We ran r²SCAN with semicore states on a Ga atom (bonded to 5 O at 1.83 to 2.04 Å) in amorphous InGaO_x (In/Ga = 1/5) (quenched sample no. 1, free of defects) (remark: such values missed their lab check; a learned potential made the glass) and found that its gallium-71 quadrupolar coupling C_Q is -26.9 MHz.
When the gas-phase reaction GaFCl2 → GaCl2 + F is calculated with PBE0-D3(BJ) (remark: not checked against measurements), the bond dissociation enthalpy (BDE) at 298 K is 487.6 kJ mol⁻¹ and the entropy change of the reaction at 298 K and 1 bar is 138 J/(mol K).
When the gas-phase reaction Pd(Me-amd)2 → Pd(Me-amd) + Me-amd (Me-amd: N,N'-dimethylacetamidinato) is calculated with CCSD(T)//PBE0-D3(BJ) (remark: not checked against measurements; the program warned about an electronic state), the bond dissociation enthalpy (BDE) at 298 K is 373.5 kJ mol⁻¹.
When the coherent (111) twin boundary in platinum (Pt) [Fm-3m] (ε_zz = −3% (z ∥ plane normal), enthalpy at the corresponding fixed σ_zz) is calculated with DFT-r2SCAN (remark: not checked against measurements), the fault energy per unit area is 212 mJ/m².
When a 5-layer stack of WSe2 in AbA BcB CbC BaB AcA stacking (stacking order: bottom → top, anions: uppercase) is calculated with optB86b-vdW (remark: not checked against measurements), the lattice parameter fixed to that of the isolated monolayer is 3.297 angstrom, the interlayer binding energy per interface is 24.98 meV Å⁻², the electrostatic potential difference (vacuum above minus vacuum below) is -152.4 mV and the 2D electric polarization along the upward surface normal is -1.349 pC/m.
When the reaction CCHCHCHC* → CHCHC* + CHC* on Ru(0001) is calculated with harmonic transition-state theory on rev-vdW-DF2 (remark: this method missed its lab check on barriers), the log10(k_1/s⁻¹), forward step, T = 200 °C is -4.0, the log10(k_1/s⁻¹), forward step, T = 300 °C is -1.0, the log10(k_1/s⁻¹), forward step, T = 400 °C is 1.1 and the common logarithm of the rate constant of the back reaction in s⁻¹ per site, at 300 °C and unit coverages is 3.0.
We ran DFT-PBEsol on Fe [Im-3m] (in shear on (110) along [1-10], other stresses relaxed) and found that its energy increase ΔE relative to the unsheared crystal at 1.4% shear strain is 0.5 meV per atom, its energy increase ΔE relative to the unsheared crystal at 3.5% shear strain is 3.2 meV per atom, its energy increase ΔE relative to the unsheared crystal at 7% shear strain is 12.5 meV per atom, its energy increase ΔE relative to the unsheared crystal at 10.5% shear strain is 27.3 meV per atom, its energy increase ΔE relative to the unsheared crystal at 14% shear strain is 46.3 meV per atom and its energy increase ΔE relative to the unsheared crystal at 17.5% shear strain is 68.1 meV per atom.
When the O_i–B_Si center in 4H-silicon carbide (4H polytype, charge -1, on the Si site with 4 C at 1.89 to 1.90 Å, atom: O with 1 C at 1.42 Å and 1 B at 1.43 Å, part of the defect) is calculated with PBEsol ΔSCF on r²SCAN geometries (remark: such values missed their lab check), the O 1s core-level shift with respect to O_C in the +2 charge state is -2.75 eV.